Simulation summary

GeSiO4 (P-421m) was studied in rigid-ion Morse (force field), where its volume equals 8.9 Å³ per atom.
scheelite-type EuVO4 was studied in GGA-PBEsol, where its lattice constant a equals 5.075 Å, its lattice constant c equals 11.34 Å, its density equals 6.073 g/cm³, its mean distance to the nearest neighbour equals 1.835 Å and its shortest distance between two atoms equals 1.722 Å.